At the transition-state theory on rev-vdW-DF2//r2SCAN+rVV10 level, the reaction Mo(NtBu)2(NMe2)2 → Mo(NtBu)2(NMe2)* + NMe2* (Mo(NtBu)2(NMe2)2 = bis(tert-butylimido)bis(dimethylamido)molybdenum) at a full inhibitor layer of trimethoxy(propyl)silane (bound by Si(nPr)(OMe)3 → SiC5H13O2* + CH2O* + ½ H2; 2.0 per nm²), less one molecule per cell, on bare W(110) (1.48 nm² cell, gas at 10 Pa) (remark: not checked against measurements; a higher saddle may lie on the way; an unconfirmed saddle; the product can fall back, so it assumes a further step that takes 1 s; the reference layer relaxed to a lower form; with estimated vibrations) shows a log10 of the net turnover frequency in s⁻¹ at 150 °C, neglecting competing reactions of -2.8, a log10 of the net turnover frequency in s⁻¹ at 250 °C, neglecting competing reactions of -6.0 and a log10 of the net turnover frequency in s⁻¹ at 350 °C, neglecting competing reactions of -8.2.
According to transition-state theory on optB88-vdW//r2SCAN+rVV10, the reaction Ru(tmm)(CO)3 → Ru(CO)3* + tmm* (Ru(tmm)(CO)3 = tricarbonyl(trimethylenemethane)ruthenium) at a full inhibitor layer of benzotriazole (bound by benzotriazole → C6H4N3* + ½ H2; 4.7 per nm²) on Cu (111), bare (A = 1.48 nm², P = 10 Pa) (remark: not checked against measurements; a surface atom is drawn up, over an unknown barrier; from a constrained structure, not a true saddle; its electronic state is in doubt; the final products' energy is unknown; with estimated vibrations) has a log10 of the net turnover frequency in s⁻¹ at 150 °C, neglecting competing reactions of -36.1, a log10 of the net turnover frequency in s⁻¹ at 250 °C, neglecting competing reactions of -29.3 and a log10 of the net turnover frequency in s⁻¹ at 350 °C, neglecting competing reactions of -24.6.